1. Ba-Rh-Ir compound Ba2Rh3Ir in R-3m, No. 166: DFT (PBEsol) calculated density 10.99 g cm⁻³, electronic density of states at the Fermi level N(E_F) 1.34 per eV per atom
2. FeCo2Sn2S2 in C2/m: DFT (PBEsol) calculated density 7.55 g cm⁻³, electronic density of states at the Fermi level N(E_F) 0.06 per eV per atom
3. Tc2Al2GeSi in C2: DFT (r2SCAN) calculated density 7.07 g cm⁻³, E_hull (compound itself excluded from the hull) 42 meV atom⁻¹, cohesive energy of the solid 5.23 eV atom⁻¹
4. cotunnite-type barium hydride: DFT (r2SCAN) calculated density 4.17 g cm⁻³, E_hull (compound itself excluded from the hull) -225 meV atom⁻¹, cohesive energy of the solid 2.87 eV atom⁻¹; vs experiment: density 4.16 g/cm³ (orthorhombic, 298 K)
5. tungsten molybdenum oxide WMoO6 in P-1, No. 2: r²SCAN+rVV10 calculated density 6.16 g cm⁻³, E_hull (compound itself excluded from the hull) 5 meV atom⁻¹, cohesive energy of the solid 6.14 eV atom⁻¹
6. actinium copper telluride AcCuTe2 in P21/c, No. 14: DFT (r2SCAN) calculated density 7.47 g cm⁻³, E_hull (compound itself excluded from the hull) 61 meV atom⁻¹, cohesive energy of the solid 4.18 eV atom⁻¹
7. calcium imide (CaNH) in P4/nmm, No. 129: DFT (r2SCAN) calculated density 2.37 g cm⁻³, E_hull (compound itself excluded from the hull) 142 meV atom⁻¹, cohesive energy of the solid 3.85 eV atom⁻¹
8. K2Te2S in Cc, No. 9: DFT (r2SCAN) calculated density 3.53 g cm⁻³, E_hull (compound itself excluded from the hull) 28 meV atom⁻¹, cohesive energy of the solid 2.73 eV atom⁻¹